{"formula": "intermetallic Mg4AuSn", "sg": "R-3m", "case": "neutral interstitial Au, 24-site supercell, all Δμ = 0 relative to the elemental phases", "xc": "DFT-HSE06", "remark": "doubtful: it includes the strain energy of another functional's geometry", "defect formation enthalpy ΔH_f [eV]": -0.78}
{"formula": "intermetallic MgHfRh4Zn2", "sg": "P4/mmm", "case": "neutral antisite Hf on the Rh sublattice, 32-site supercell, all Δμ = 0 relative to the elemental phases", "xc": "DFT-r2SCAN", "remark": "doubtful: it includes the strain energy of another functional's geometry", "defect formation enthalpy ΔH_f [eV]": 1.81}
{"formula": "manganese germanide (Mn12Ge5)", "sg": "R32", "case": "neutral Mn vacancy (9-fold site), 34-atom host supercell, Mn-rich regime", "xc": "r²SCAN+rVV10", "remark": "doubtful: it includes the strain energy of another functional's geometry", "defect formation enthalpy ΔH_f [eV]": 0.51}
{"formula": "ordered Ba0.5Ca0.5TaO3", "sg": "P4/mmm", "case": "neutral F in an interstitial position, 30-site supercell, all Δμ = 0 relative to the elemental phases", "xc": "DFT-r2SCAN", "defect formation enthalpy ΔH_f [eV]": -2.20}
{"formula": "Hf2CoNiSi2", "sg": "R3m", "case": "neutral Ni-on-Si antisite (next to 3 Co and 1 Ni), 24-atom cell, from the pure elements", "xc": "DFT-PBEsol", "defect formation enthalpy ΔH_f [eV]": 2.41}
{"formula": "Ta4CuGa", "sg": "P4/mcc", "case": "neutral Ta-on-Cu antisite, 24-atom cell, from the pure elements", "xc": "MACE-MPA-0 (machine-learned potential)", "defect formation enthalpy ΔH_f [eV]": 1.38}
{"formula": "intermetallic TiV2", "sg": "Fd-3m", "case": "neutral vanadium vacancy, 24-atom host supercell, Ti-rich regime", "xc": "PET-MAD-S 1.6 (machine-learned potential)", "defect formation enthalpy ΔH_f [eV]": 1.98}
{"formula": "Na3GaI4", "sg": "I4/mmm", "case": "neutral Na vacancy (site 1 of 2), 32-atom cell, from the pure elements", "xc": "PET-OMat-S (machine-learned potential)", "defect formation enthalpy ΔH_f [eV]": 2.10}
{"formula": "lead tin sulfide (Pb4SnS5)", "sg": "C2/m", "case": "neutral Cu in an interstitial position, 30-site supercell, all Δμ = 0 relative to the elemental phases", "xc": "rev-vdW-DF2", "remark": "doubtful: it includes the strain energy of another functional's geometry", "defect formation enthalpy ΔH_f [eV]": 1.81}
{"formula": "indium gallium phosphide (In2GaP3)", "sg": "Pmm2", "case": "neutral In vacancy (site 1 of 3), 24-site supercell, all Δμ = 0 relative to the elemental phases", "xc": "DFT-PBEsol", "remark": "doubtful", "defect formation enthalpy ΔH_f [eV]": 3.97}
{"formula": "intermetallic LaNi4Cu", "sg": "P-6m2", "case": "neutral interstitial La, 36-site supercell, all Δμ = 0 relative to the elemental phases", "xc": "DFT-r2SCAN", "defect formation enthalpy ΔH_f [eV]": 3.77}
{"formula": "ordered Mg0.5Cd0.5S0.75Se0.25", "sg": "Cmmm", "case": "neutral S vacancy (next to 2 Cd and 4 Mg), 32-site supercell, all Δμ = 0 relative to the elemental phases", "xc": "DFT (LDA)", "remark": "doubtful: it includes the strain energy of another functional's geometry", "defect formation enthalpy ΔH_f [eV]": 3.71}
{"formula": "scandium zirconium nitride (Sc3ZrN4)", "sg": "Cmmm", "case": "neutral Sc vacancy (site 2 of 2), 32-site supercell, all Δμ = 0 relative to the elemental phases", "xc": "PET-OMat-S (machine-learned potential)", "defect formation enthalpy ΔH_f [eV]": 5.18}
{"formula": "intermetallic TiPd4Al3", "sg": "R-3m", "case": "neutral Al vacancy (site 2 of 2), 32-site supercell, all Δμ = 0 relative to the elemental phases", "xc": "PET-OMat-S (machine-learned potential)", "defect formation enthalpy ΔH_f [eV]": 1.92}
{"formula": "intermetallic Y3FeAl3Sn2", "sg": "P-62m", "case": "neutral antisite Fe on the Sn sublattice, 27-site supercell, all Δμ = 0 relative to the elemental phases", "xc": "DFT-HSE06", "remark": "doubtful: it includes the strain energy of another functional's geometry", "defect formation enthalpy ΔH_f [eV]": -0.08}
{"formula": "vanadium sulfide (V9S8)", "sg": "P1", "case": "neutral vanadium vacancy (site 9 of 9), 34-atom host supercell, V-rich regime", "xc": "DFT-PBEsol", "defect formation enthalpy ΔH_f [eV]": 2.02}
{"formula": "CaPuO4", "sg": "R-3m", "case": "neutral O vacancy (10-fold site), 24-atom cell, from the pure elements", "xc": "MACE-MPA-0 (machine-learned potential)", "defect formation enthalpy ΔH_f [eV]": 0.35}
{"formula": "intermetallic ZrFe4Al8", "sg": "C2/m", "case": "neutral antisite Fe on the Al sublattice (14-fold site), 26-site supercell, all Δμ = 0 relative to the elemental phases", "xc": "DFT-HSE06", "remark": "doubtful: it includes the strain energy of another functional's geometry", "defect formation enthalpy ΔH_f [eV]": 0.24}
{"formula": "ordered In1.5Al0.5NP", "sg": "P3m1", "case": "neutral antisite Al on the P sublattice (next to 4 In), 32-site supercell, all Δμ = 0 relative to the elemental phases", "xc": "optB88-vdW", "remark": "doubtful: it includes the strain energy of another functional's geometry", "defect formation enthalpy ΔH_f [eV]": 1.58}
{"formula": "vanadium cadmium iodide (VCdI4)", "case": "neutral Cd vacancy in a sheet, 36-site supercell, all Δμ = 0 relative to the elemental phases", "xc": "DFT-r2SCAN", "defect formation enthalpy ΔH_f [eV]": 1.95}
{"formula": "intermetallic Ir3In7", "sg": "Im-3m", "case": "neutral antisite Ir on the In sublattice (7-fold site), 40-atom host supercell, Ir-rich regime", "xc": "OFR2", "remark": "doubtful: it includes the strain energy of another functional's geometry", "defect formation enthalpy ΔH_f [eV]": 0.98}
{"formula": "ordered Hf0.5Ti0.5Zn", "sg": "Fm-3m", "case": "neutral Hf vacancy, 32-site supercell, all Δμ = 0 relative to the elemental phases", "xc": "DFT-PBEsol", "defect formation enthalpy ΔH_f [eV]": 1.80}
{"formula": "magnesium lead tin telluride (MgPb2SnTe4)", "sg": "P2/m", "case": "neutral Mg vacancy, 32-site supercell, all Δμ = 0 relative to the elemental phases", "xc": "DFT-PBEsol", "remark": "doubtful", "defect formation enthalpy ΔH_f [eV]": 1.98}
{"formula": "Ta4AlSi", "sg": "P4/mcc", "case": "neutral B interstitial, 24-atom cell, from the pure elements", "xc": "WC", "remark": "doubtful: it includes the strain energy of another functional's geometry", "defect formation enthalpy ΔH_f [eV]": 0.55}